With r²SCANh, we obtain for Te substituting for I in Cs2PtIBr3 (Amm2) (1 in 4) a computed occupied-unoccupied gap of 1.103 eV, a total spin magnetic moment of the cell of 1 μ_B and a maximum atom-resolved spin moment of 0.391 μ_B.
With PBE+D3(BJ), we obtain for W₂S₃Se (Cm) an E_f of -0.85 eV/atom.
With PBE+D3(BJ), we obtain for a (112̄0)-oriented Al₄P₃As surface (R3m) (9.8-Å-thick slab) an electron affinity χ of 4.62 eV.
Calculations on the (100) surface of GeO2 (P43212) (10.0 Å film) with PW91 (remark: doubtful: it includes the strain energy of another functional's geometry) yield a surface energy γ of 0.50 J/m².
With PBE, we obtain for a (110)-oriented Al₂NiCo surface (Pmm2) (4.3-Å-thick slab) a mean nearest-neighbour distance of 2.458 Å, a film thickness (nucleus to nucleus) of 2.472 Å and a shortest nearest-neighbor distance of 2.356 Å.
Calculations on a (112̄0)-oriented Ga₅PAs₄ surface (R3m) (7.9-Å-thick slab) with PBE (remark: doubtful: it includes the strain energy of another functional's geometry) yield a surface energy γ of 0.56 J/m².
With PW91, we obtain for a (112̄0)-oriented C₃Si surface (R3m) (8.5-Å-thick slab) (remark: doubtful: it includes the strain energy of another functional's geometry) a surface energy γ of 2.25 J/m².
With PBEsol, we obtain for a (112̄0)-oriented hexagonal TiB₂ surface (10.6-Å-thick slab) an electron work function of 4.76 eV. As measured, TiB2 (P6/mmm) has a work function of 3.95 eV (probably effective work function, thermionic emission).
Calculations on Sn2GeSi (C2/m) with PBE+D3 (remark: doubtful: it includes the strain energy of another functional's geometry) yield an E_f of 0.10 eV/atom.
With LDA, we obtain for a sheet of Sb4SeTe5 (C2/m) (2 layers) an electron affinity χ of 4.48 eV.
Calculations on Ge3Si (P-4m2) with LDA yield a computed largest E_g near the Fermi energy of 0.213 eV and a computed occupied-unoccupied gap of 0.213 eV.
Calculations on a (010)-oriented Zn₃HgS₄ surface (Cm) (3.9-Å-thick slab) with HSE06@PBE yield a computed band-gap energy of 3.55 eV.